Simulation summary

compound, symmetry, functional, remark, RuFe₂Ni₃–RuFe₂Co₃ mixing energy (P4/mmm endmembers as reference) [meV/atom]
Co2 Fe2 Ni1 Ru1, "I4mm, #107", PET-OMat-S (machine-learned potential), doubtful: the cell and its end members may not have kept one structure, 10.81